Calculated properties

1. amorphous InGaZnO4, In atom (neighbours O at 2.11, 2.15, 2.21 and 2.37 Å; H at 1.73 Å; nearest metal Zn at 3.06 Å; 1.73 Å from the defect) at interstitial H (charge -1; as H on metal; nearest metals In at 1.7 Å, Ga at 2.4 Å, In at 2.6 Å, In at 3.1 Å and In at 3.2 Å): LAK on r2SCAN geometries (remark: such values missed their lab check, which had only other elements; a learned potential made the glass; usually not the lowest form at this charge) quadrupole coupling constant C_Q of ¹¹⁵In -337 MHz, η_Q 0.59